{"compound": "KO4Rb2Tc", "space_group": "I-4", "system": "at a pressure of 5 GPa", "method": "HLE16", "calculated smallest direct gap [eV]": 0.930}
{"compound": "Au2CdCe", "space_group": "Fm-3m", "method": "rev-vdW-DF2", "net moment [μB per atom]": 0.15}